Simulation summary

With r²SCAN, we obtain for orthorhombic AlGaZn₂La (#44) (-0.5% (001) biaxial strain) a DOS within ~0.2 eV of EF of 0.273 states/eV per atom, a strain-induced change in total energy of 0.412 meV/atom and an average in-plane stress (tensile positive) of -0.565 GPa.